Simulation summary

Task: estimate the PBE result for KRb3F2Cl2 (#6) (remark: doubtful: the cell and its end members may not have kept one structure).
Answer: ΔH_mix relative to Rb2FCl (Pma2) and K2FCl (Pma2) 9.012 meV/atom